With CHGNet 0.3.0 (machine-learned potential), we obtain for LuGa2Al2 (I4/mmm) (-1% biaxial strain in the (001) plane) a strain energy Es of 0.671 meV/atom and a mean in-plane normal stress in the tension-positive convention of -0.531 GPa.
With r2SCAN meta-GGA, we obtain for Hf2Nb2B3 (C2/m) (+2% biaxial strain in the (001) plane, other dimensions held) (remark: doubtful) a strain energy Es of 13.70 meV/atom.
With PET-OMAD-S (machine-learned potential), we obtain for Hg₅STe₄ (No. 44) (ε_biax = +3% in the (010) plane) a strain energy Es of 11.59 meV/atom and a mean in-plane normal stress in the tension-positive convention of 1.851 GPa.
With DFT-LDA, we obtain for Cs₃Cl₂Br (No. 187) (ε_[0001] = +0.8%, uniaxial) a strain energy Es of 0.200 meV/atom and a tension-positive uniaxial stress of 0.202 GPa.
With DFT (PBEsol), we obtain for CsIO3 (R3m) (-0.8% biaxial strain in the (0001) plane) a strain energy Es of 0.584 meV/atom and a mean in-plane normal stress in the tension-positive convention of -0.498 GPa.
With SevenNet-0 (machine-learned potential), we obtain for Mg₃Pb₃SSe₅ (No. 156) ([0001]–[11̄00] shear strain: +3%) a strain energy Es of 2.209 meV/atom and a shear stress of 0.965 GPa.
Calculations on Ti3CoPd2Ge3 (Amm2) (+0.5% biaxial strain in the (001) plane) with PET-OMat-S (machine-learned potential) yield a strain energy Es of 0.519 meV/atom and a mean in-plane normal stress in the tension-positive convention of 1.111 GPa.
With r2SCAN meta-GGA, we obtain for Al₄AuNiSr₂ (No. 38) (ε_biax = -1% in the (001) plane) (remark: doubtful) a strain energy Es of 2.101 meV/atom.
With DFT (PBEsol), we obtain for CuSr₂O₂I (No. 166) (ε_biax = -2.4% in the (0001) plane) a strain energy Es of 9.236 meV/atom and a mean in-plane normal stress in the tension-positive convention of -2.572 GPa.
Calculations on Pb₂La₄O (No. 139) (uniaxially strained by -3.6% along [100], zero transverse strain) with PET-OMat-S (machine-learned potential) yield a strain energy Es of 12.96 meV/atom and a tension-positive uniaxial stress of -3.986 GPa.
Calculations on CsCl-type AlIr (ε_[001] = +0.75%, uniaxial) with DFT (PBEsol) yield a strain energy Es of 0.670 meV/atom and a tension-positive uniaxial stress of 1.604 GPa.
With MEAM (force field), we obtain for L12 PdCu3 (Pm-3m) (-3% uniaxial strain along [111], other dimensions held) a strain energy Es of 9.672 meV/atom and a tension-positive uniaxial stress of -8.893 GPa.
Calculations on Nb₂Se₃ (No. 11) ([001]–[010] shear strain: +3%) with PET-OMAD-S (machine-learned potential) yield a strain energy Es of 2.014 meV/atom and a shear stress of 1.106 GPa.
Calculations on In₄P₂BiSb (No. 25) (ε_[100] = -0.5%, uniaxial) with AM05 yield a strain energy Es of 0.157 meV/atom and a tension-positive uniaxial stress of -0.328 GPa.
Calculations on AlCo₂Ta₂ (No. 127) (ε_biax = +1.5% in the (001) plane) with PET-OMat-S (machine-learned potential) yield a strain energy Es of 5.304 meV/atom and a mean in-plane normal stress in the tension-positive convention of 4.071 GPa.
With PET-OMat-S (machine-learned potential), we obtain for Ni₃PtFe₂ (No. 123) ((001) plane strained biaxially by -2.4%, remaining dimensions unchanged) a strain energy Es of 19.67 meV/atom and a mean in-plane normal stress in the tension-positive convention of -11.53 GPa.
With r2SCAN meta-GGA, we obtain for Ti₂Ba₃O₇ (No. 44) ((010) plane strained biaxially by -3%, remaining dimensions unchanged) a strain energy Es of 26.79 meV/atom and a mean in-plane normal stress in the tension-positive convention of -10.89 GPa.
Calculations on 3R-InSe (uniaxially strained by +2% along [11̄00], zero transverse strain) with PET-OMAD-S+D3(BJ) (machine-learned potential) yield a strain energy Es of 2.219 meV/atom and a tension-positive uniaxial stress of 1.290 GPa.
Calculations on Mg₂BaSi₂O₇ (No. 15) (ε_biax = +3% in the (001) plane) with rigid-ion Morse (force field) yield a strain energy Es of 6.229 meV/atom and a mean in-plane normal stress in the tension-positive convention of 2.284 GPa.
Calculations on SrBaO₂ (No. 187) (ε_[112̄0] = +1%, uniaxial) with rigid-ion Morse (force field) yield a strain energy Es of 0.379 meV/atom and a tension-positive uniaxial stress of 0.643 GPa.
With PET-OMAD-S (machine-learned potential), we obtain for PdNbSi (No. 62) (ε_biax = +1.2% in the (010) plane) a strain energy Es of 2.693 meV/atom and a mean in-plane normal stress in the tension-positive convention of 2.321 GPa.
With MACE-MPA-0 (machine-learned potential), we obtain for CoRuMo (No. 38) (ε_biax = -0.5% in the (001) plane) a strain energy Es of 0.972 meV/atom and a mean in-plane normal stress in the tension-positive convention of -2.316 GPa.
Calculations on Cd₆S₂SeTe₃ (No. 8) ((001) plane strained biaxially by +2%, remaining dimensions unchanged) with r2SCAN meta-GGA (remark: doubtful) yield a strain energy Es of 6.929 meV/atom.
With r2SCAN meta-GGA, we obtain for In₃B₂As₅ (No. 44) (ε_biax = -1.5% in the (100) plane) a strain energy Es of 5.869 meV/atom and a mean in-plane normal stress in the tension-positive convention of -2.863 GPa.